Simulation summary

When Ga₇As₆P in #119 is calculated with HSE06, the computed direct band gap is 1.532 eV.
When Ga₃AlPSb₃ in #8 is calculated with PET-OMat-S (machine-learned potential), the lowest ω_opt(Γ) (< 0 if imaginary) is 45.27 cm-1.
When bismuth tungstate (Bi₂WO₆) in #41 (at 2 GPa) is calculated with DD-PBE0+SOC, the computed direct band gap is 3.258 eV.
When Zr₃Sb in #221 (on the lattice of Ti3Sb) is calculated with PBEsol, the DOS within ~0.2 eV of EF is 1.225 states/eV per atom, the mean magnitude of the group velocity on the Fermi surface is 3.857 10⁵ m/s, the direction-averaged Drude plasma frequency is 6.086 eV and the ⟨ρλ⟩ (orientational average) is 6.302 10⁻¹⁶ Ω m².
We ran r2SCAN on MoPt2-type WPt₂ and found that its ΔEf is -0.34 eV per atom.
We ran DD-r2SCANH on Ga₂SnSi₃O₁₁ in #1 and found that its computed E_gap is 6.57 eV.
When Na₃Ag₂AuC₆ in #12 is calculated with PBEsol, the average volume per atom is 18.1 Å³/atom.
We ran r2SCAN on D022 vanadium trialuminide (+1% biaxial strain in the (110) plane) and found that its computed E_gap is 0.00 eV.
When BeHgS₂ in #8 is calculated with HSE06, the mean Be-site bond distance (CN = 4) is 2.146 Å.
We ran PBEsol+U on LiAg₃TiSe₂S₂ in #35 and found that its hole effective mass mh* harmonically averaged over directions is 0.583 m₀, its G_Hill is 12.64 GPa, its E_VRH is 33.76 GPa, its frequency of the highest optical mode at Γ in the computed cell is 353.1 cm-1, its Hill-averaged Poisson ratio is 0.335 and its longitudinal sound speed in the polycrystalline material is 3.285 km/s.
When Ba6Se3TeS2 in C2/m is calculated with r2SCAN (remark: doubtful), the conduction-band effective mass is 0.43 m₀.
When In₃AsS₃ in #8 is calculated with HSE06, the lowest ω_opt(Γ) (< 0 if imaginary) is 38.21 cm-1.